Simulation summary

Crystal; Space group; Case; Method; Remark; Conduction-band effective mass [m₀]; expt.
Al2ScInN4; P2/m; +1.6% uniaxial strain along [001]; SCAN; doubtful; 0.58; -
rutile SnO2; -; applied [100]–[001] shear of +1.12%; PBEsol; -; 0.18; unstrained SnO2 (P42/mnm): electron mass = 0.3 m_e (density-of-states)
Mg2Cd2CaZnS6; Cm; -; LDA; -; 0.20; -
Li16Nb2N8O; R-3; -; PBE; -; 1.02; -
Li2BiSbO6; P4/m; -; r²SCAN; -; 0.31; -
melilite-type Ba2ZnGe2O7; -; -; PBEsol; -; 0.37; -
ZrSnGeSi3N8; R3m; -; PBEsol; -; 0.23; -
SrCaSn2O6; P4/mmm; -; TASK; -; 0.24; -
MnPO3; C2/m; -; LDA+U; -; 0.72; -
MgCdZnO3; P3m1; [1-100] axis strained uniaxially by -0.75%; PBE+D3(BJ); -; 0.19; -
Pb2ZrTiO6; Pmm2; -; PBE; doubtful; 1.18; -
ordered MgTe0.75Se0.25; P-43m; -; PBEsol; -; 0.19; -